First-principles data

| formula | space group | system | functional | remark | result |
|---|---|---|---|---|---|
| monoclinic CsZnInP2 | C2/m, No. 12 | - | r2SCAN+D3(BJ)-ATM | - | formation energy -0.46 eV/atom |
| ScGeBiTe4 | - | freestanding sheet | SCAN+rVV10 | doubtful | ionization energy 6.03 eV |
| monoclinic MgSn2 | C2/m, No. 12 | (001) surface plane, 8.6 Å thick | r²SCAN | - | density of states within about 0.2 eV of the Fermi level 0.266 states/eV per atom |
| NaSO4 | P-1 | (001) surface, 11.5 Å film | HSE06 | - | calculated smallest direct gap 6.787 eV |
| V6PtIn | Pm-3 | neutral Pt-on-In antisite, 32-atom cell | HSE06 | - | density of states within about 0.4 eV of the Fermi level 0.747 states/eV per atom |
| RbNbS3 | Cmc21 | (010) surface, 6.1 Å film | PBEsol | - | electron affinity 4.46 eV |
| Co3Zn2Ge2 | R-3m | - | MACE-MPA-0 (machine-learned potential) | without LO-TO splitting | highest zone-center phonon frequency 264 cm-1 |
| monoclinic Nb2MoTe6 | C2/m, No. 12 | - | GAM | - | calculated band gap 0.00 eV |
| monoclinic Ag2TeS3 | Cc, No. 9 | (010) surface plane, 11.4 Å thick | HISS+SOC | - | calculated band gap 2.83 eV |
| rhombohedral Ti2AlC | R3m, No. 160 | Zr_Ti defect (site 1 of 2), 1 of 14 replaced | LDA | - | density of states within about 0.4 eV of the Fermi level 0.464 states/eV per atom |
| tetragonal W2Al5 | P4/mbm, No. 127 | (100) surface plane, 13.7 Å thick | HISS | doubtful | density of states within about 0.2 eV of the Fermi level 0.348 states/eV per atom |
| tetragonal MoRh | P4/mmm, No. 123 | (110) surface plane, 11.5 Å thick | PBEsol | - | surface energy 3.23 J/m2 |
| orthorhombic ZrPdSi | Pnma, No. 62 | Nb_Zr defect, 1 of 8 replaced | PBEsol | - | substitution energy 1.03 eV |
| monoclinic PoHgSe2 | C2/m, No. 12 | freestanding sheet, 4-layer | r2SCAN+D3(BJ) | - | mean electron effective mass 0.29 m_e |
| tetragonal Pb2Sn2S3Se | P4mm, No. 99 | (110) surface plane, 5.9 Å thick | r²SCAN | - | electron affinity 2.70 eV |
| monoclinic NbW2S4Te2 | Cm, No. 8 | freestanding sheet, 1 layer thick | rVV10 | - | work function 5.42 eV |
| stannite CuZn2InS4 | I-42m | (100) surface, 13.6 Å film | r²SCAN | - | mean distance to the nearest neighbour 2.324 Å; distance between the film's outermost nuclei 13.40 Å; shortest distance between two atoms 2.157 Å |
| monoclinic In2Al3P3As2 | Cm, No. 8 | (010) surface plane, 8.1 Å thick | r2SCAN+D3(BJ) | - | electron affinity 4.04 eV |
| Na2Li2NpO5 | Cm | (010) surface, 4.5 Å film | HSE12s | - | electron affinity 1.70 eV |
| rhombohedral Pb4SnSe4Te | R-3m, No. 166 | (11-20) surface plane, 8.7 Å thick | HSE06 | - | ionization energy 4.84 eV |
| CaTi2O4 | Cmcm | Cl substituting for O (next to 2 Ca and 3 Ti), 1 in 24 | PBEsol | - | substitution energy 4.61 eV |
| trigonal Ac2O3 | P-3m1, No. 164 | V_Ac[0] defect, supercell size: 30 atoms, chemical potential limit: Ac-rich | r²SCAN | - | formation energy 12.97 eV |
| Cu2PdSiTe4 | I-42m | neutral Cu-on-Si antisite, 32-atom cell, from the pure elements | TM | doubtful: it includes the strain energy of another functional's geometry | formation energy 0.65 eV |
| monoclinic Mo4AsP3 | Pm, No. 6 | - | r²SCAN | - | density 7.651 g/cm³; mean distance to the nearest neighbour 2.467 Å; lattice constant a 5.801 Å; lattice constant b 3.283 Å; lattice constant c 6.286 Å; β of the conventional cell 90.19 ° |